We ran HSE06 on a sheet of WMoO4 and found that its valence band maximum below the vacuum level is 7.28 eV.

When a two-dimensional (2D) nanosheet of Sb2S3 in R-3m, no. 166 (1 layer) is calculated with HSEsol, the valence band maximum below the vacuum level is 6.22 eV.

We ran RPBE+D3 on a (010)-oriented surface of ordered Sn0.5Si0.5O2 in P2_1/c, no. 14 (9.1 Å film) and found that its valence band maximum below the vacuum level is 7.44 eV.

When a (010)-oriented surface of Pb6SeS5 in C2/m, no. 12 (19.2 Å film) is calculated with optB88-vdW, the valence band maximum below the vacuum level is 4.42 eV.

When a sheet of HfTe5 is calculated with RPBE (remark: doubtful: the k-points may have missed a band edge, or a crossing of bands), the valence band maximum below the vacuum level is 4.43 eV.

We ran PBE0@PBE on a (0001)-oriented surface of quartz (SiO2) in P3_121, no. 152 (7.3 Å film) and found that its valence band maximum below the vacuum level is 10.27 eV. When SiO2 (amorphous) is measured, the ionisation energy is 9.4 eV.

We ran HSE06@PBE on the (11-20) surface of Cd2SSe in P3m1 (8.6 Å film) and found that its valence band maximum below the vacuum level is 6.59 eV.

We ran HSE06 on a (100)-oriented surface of ordered AlP0.4As0.6 in I-4m2, no. 119 (5.9 Å film) and found that its valence band maximum below the vacuum level is 5.86 eV.

When a (0001)-oriented surface of Te in P3_121, no. 152 (6.0 Å film) is calculated with HSEsol, the valence band maximum below the vacuum level is 6.10 eV. As measured, Te (P3121) has an ionisation energy of 4.9 eV (sum of gap and electron affinity).

We ran HSE06@PBE on a (0001)-oriented surface of β-Si3N4 in P6_3/m, no. 176 (7.3 Å film) and found that its valence band maximum below the vacuum level is 6.70 eV.

We ran HSE06@PBE on a (110)-oriented surface of sphalerite-type CdSe (10.8 Å film) and found that its valence band maximum below the vacuum level is 6.19 eV. In the lab, CdSe (wurtzite, P63mc) shows an ionisation energy of 6.62 eV ((110) face, photothreshold).

We ran PBEsol on a (11-20)-oriented surface of 2H-SiC (7.7 Å film, hydrogen-capped) and found that its valence band maximum below the vacuum level is 5.13 eV.

When a (11-20)-oriented surface of ordered Hg0.5Zn0.5S in P3m1, no. 156 (5.9 Å film) is calculated with HSE06@PBE, the valence band maximum below the vacuum level is 6.65 eV.

We ran PBE+D3(BJ)+SOC on a two-dimensional (2D) nanosheet of Sb2SeTe2 in R3m, no. 160 (1 layer) (remark: doubtful) and found that its valence band maximum below the vacuum level is 5.33 eV.

When a (11-20)-oriented surface of ordered Mg0.5Zn0.5Se in P3m1, no. 156 (6.1 Å film) is calculated with PBE+D4, the valence band maximum below the vacuum level is 5.93 eV.

We ran PBE+D3 on a (100)-oriented surface of ordered Sn0.5Ge0.5O2 in Cmmm, no. 65 (12.9 Å film) and found that its valence band maximum below the vacuum level is 7.85 eV.